Calculations on La4Au3Ag (Pmm2) with DFT (r2SCAN) yield a formation energy of -0.74 eV per atom.

Calculations on Co2MnPd (P4/nmm) with hybrid DFT (HSE06) (remark: doubtful: it includes the strain energy of another functional's geometry) yield a formation energy of -0.04 eV per atom.

In experiments on TiO2 (phase not stated), the formation enthalpy is -944.7 kJ/mol (298 K). With DFT (LDA), we obtain for TiO2 (P6222) (started as P3221) a formation energy of -3.17 eV per atom.

With hybrid DFT (HSE06), we obtain for La2Ag2ZnCd (P-3m1) (remark: doubtful: it includes the strain energy of another functional's geometry) a formation energy of -0.34 eV per atom.